Compound & Symmetry & System & Functional & Theoretical bandgap energy [eV] \\
\hline
ZnGa$_{2}$O$_{4}$ (zinc gallium oxide) & #63 & - & LDA (VWN) & 1.81 \\
C$_{3}$H$_{5}$N$_{3}$O$_{4}$ & #9 & 6 GPa & HSE06+D3(BJ) & 4.58 \\
CsKNb$_{2}$O$_{6}$ (cesium potassium niobium oxide) & #38 & - & SCAN0 & 5.50 \\
C10H8Br2F2N2Pt & P-1 & at 0.5 GPa & HSE06+D3(BJ) & 3.38 \\